Formula; Space group; Theory; Result
CaAl2GeO6; R-3; r2SCAN; "electron density of states mass 0.47 m_e; effective density of conduction states at 300 K 8e+18 per cm³; distance to the next conduction band 1.91 eV; hole mass 3.1 m_e; hole density of states mass 7.3 m_e; effective density of valence states at 300 K 5e+20 per cm³"
Ti(IO3)4; P-1; r2SCAN; "electron density of states mass 1.0 m_e; effective density of conduction states at 300 K 2.5e+19 per cm³; distance to the next conduction band 0.19 eV; hole mass 2.5 m_e; hole density of states mass 4.2 m_e; effective density of valence states at 300 K 2.1e+20 per cm³"
rhombohedral Sr3CoInO6; R-3c, #167; r2SCAN+U; "electron density of states mass 27 m_e; effective density of conduction states at 300 K 3.5e+21 per cm³; distance to the next conduction band 0.00 eV; hole mass 3.8 m_e; hole density of states mass 6.8 m_e; effective density of valence states at 300 K 4.4e+20 per cm³"
orthorhombic K3PS4; Pnma, #62; r2SCAN+rVV10; "electron density of states mass 3.0 m_e; effective density of conduction states at 300 K 1.3e+20 per cm³; distance to the next conduction band 0.00 eV; hole mass 2.2 m_e; hole density of states mass 1.9 m_e; effective density of valence states at 300 K 6.8e+19 per cm³"
monoclinic BaCdGaF7; C2/c, #15; r2SCAN; "electron density of states mass 0.56 m_e; effective density of conduction states at 300 K 1.1e+19 per cm³; distance to the next conduction band 0.58 eV; hole mass 37 m_e; hole density of states mass 15 m_e; effective density of valence states at 300 K 1.4e+21 per cm³"
monoclinic MnH2P4O12; P21/c, #14; r2SCAN+U; "electron density of states mass 0.53 m_e; effective density of conduction states at 300 K 9.6e+18 per cm³; distance to the next conduction band of its spin 0.83 eV; hole density of states mass 16 m_e; effective density of valence states at 300 K 1.6e+21 per cm³; distance to the next valence band of its spin 0.41 eV"
monoclinic Tl2CdBr8; C2/m, #12; r2SCAN+rVV10; "electron density of states mass 0.42 m_e; effective density of conduction states at 300 K 6.7e+18 per cm³; distance to the next conduction band 0.40 eV; hole mass 1.8 m_e; hole density of states mass 4.3 m_e; effective density of valence states at 300 K 2.3e+20 per cm³"
tetragonal LiTlHg2S4; I-42m, #121; r2SCAN+rVV10; "electron density of states mass 0.13 m_e; effective density of conduction states at 300 K 1.2e+18 per cm³; distance to the next conduction band 2.17 eV; hole mass 0.79 m_e; hole density of states mass 1.5 m_e; effective density of valence states at 300 K 4.5e+19 per cm³"
orthorhombic BaGa2Te4; Cccm, #66; r2SCAN+rVV10; "electron density of states mass 0.25 m_e; effective density of conduction states at 300 K 3.2e+18 per cm³; distance to the next conduction band 1.34 eV; hole mass 0.77 m_e; hole density of states mass 2.2 m_e; effective density of valence states at 300 K 8.1e+19 per cm³"
tetragonal ordered NaI0.8Cl0.2; I4/mmm, #139; r2SCAN+rVV10; "electron density of states mass 0.32 m_e; effective density of conduction states at 300 K 4.5e+18 per cm³; distance to the next conduction band 0.89 eV; hole mass 2.0 m_e; hole density of states mass 5.3 m_e; effective density of valence states at 300 K 3.1e+20 per cm³"
LiTl2AgSe4; I-4; r2SCAN+rVV10; "electron density of states mass 0.077 m_e; effective density of conduction states at 300 K 5.3e+17 per cm³; distance to the next conduction band 1.72 eV; hole mass 0.83 m_e; hole density of states mass 2.0 m_e; effective density of valence states at 300 K 7.2e+19 per cm³"
weberite-type Ag2ZnFeF7; -; r2SCAN+U; "electron density of states mass 44 m_e; effective density of conduction states at 300 K 7.3e+21 per cm³; distance to the next conduction band of its spin 0.00 eV; hole mass 25 m_e; hole density of states mass 23 m_e; effective density of valence states at 300 K 2.7e+21 per cm³"
monoclinic KAgS2; C2/c, #15; r2SCAN+rVV10; "electron density of states mass 1.1 m_e; effective density of conduction states at 300 K 3e+19 per cm³; distance to the next conduction band 0.74 eV; hole mass 0.85 m_e; hole density of states mass 1.4 m_e; effective density of valence states at 300 K 4.1e+19 per cm³"
monoclinic SrGaO2Cl; C2/m, #12; r2SCAN; "electron density of states mass 0.42 m_e; effective density of conduction states at 300 K 6.9e+18 per cm³; distance to the next conduction band 2.04 eV; hole mass 5.3 m_e; hole density of states mass 13 m_e; effective density of valence states at 300 K 1.2e+21 per cm³"
FePaGe2O8; I-4m2; r2SCAN+U; "electron density of states mass 23 m_e; effective density of conduction states at 300 K 2.7e+21 per cm³; distance to the next conduction band of its spin 0.00 eV; hole mass 2.3 m_e; hole density of states mass 6.1 m_e; effective density of valence states at 300 K 3.8e+20 per cm³"
monoclinic CuNb2O6; C2, #5; r2SCAN; "electron density of states mass 8.7 m_e; effective density of conduction states at 300 K 6.4e+20 per cm³; distance to the next conduction band of its spin 0.02 eV; distance to the conduction bottom of the other spin 1.27 eV; hole mass 9.0 m_e; hole density of states mass 5.8 m_e"
Cs3Sc2NpS6; C2/m; r2SCAN+rVV10; "electron density of states mass 0.85 m_e; effective density of conduction states at 300 K 2e+19 per cm³; distance to the next conduction band of its spin 0.04 eV; hole mass 4.6 m_e; hole density of states mass 4.6 m_e; effective density of valence states at 300 K 2.5e+20 per cm³"
trigonal FrPdIO6; P312, #149; r2SCAN; "electron density of states mass 4.4 m_e; effective density of conduction states at 300 K 2.3e+20 per cm³; distance to the next conduction band 0.46 eV; hole mass 6.9 m_e; hole density of states mass 10 m_e; effective density of valence states at 300 K 8.3e+20 per cm³"
trigonal AgNiFeF6; P-31c, #163; r2SCAN+U; "electron density of states mass 40 m_e; effective density of conduction states at 300 K 6.4e+21 per cm³; distance to the next conduction band of its spin 0.01 eV; hole mass 7.9 m_e; hole density of states mass 9.7 m_e; effective density of valence states at 300 K 7.5e+20 per cm³"
Na3Ho2ScTe6; C2/m; r2SCAN+rVV10; "electron density of states mass 1.4 m_e; effective density of conduction states at 300 K 4.1e+19 per cm³; distance to the next conduction band 0.20 eV; hole mass 0.48 m_e; hole density of states mass 0.99 m_e; effective density of valence states at 300 K 2.5e+19 per cm³"
trigonal BaV2O6; P-31m, #162; r2SCAN; "electron density of states mass 6.1 m_e; effective density of conduction states at 300 K 3.8e+20 per cm³; distance to the next conduction band 0.45 eV; hole mass 1.2 m_e; hole density of states mass 1.1 m_e; effective density of valence states at 300 K 3e+19 per cm³"
monoclinic CaLa2PtO6; P21/c, #14; r2SCAN; "electron density of states mass 5.1 m_e; effective density of conduction states at 300 K 2.8e+20 per cm³; distance to the next conduction band 0.00 eV; hole mass 2.9 m_e; hole density of states mass 5.4 m_e; effective density of valence states at 300 K 3.1e+20 per cm³"
triclinic C11H16N2O3; P-1, #2; r2SCAN+rVV10; "electron density of states mass 9.4 m_e; effective density of conduction states at 300 K 7.2e+20 per cm³; distance to the next conduction band 0.07 eV; hole mass 6.1 m_e; hole density of states mass 5.0 m_e; effective density of valence states at 300 K 2.8e+20 per cm³"
AlTc3O12; R3c; r2SCAN; "electron density of states mass 9.0 m_e; effective density of conduction states at 300 K 6.7e+20 per cm³; distance to the next conduction band 0.00 eV; hole mass 9.0 m_e; hole density of states mass 15 m_e; effective density of valence states at 300 K 1.4e+21 per cm³"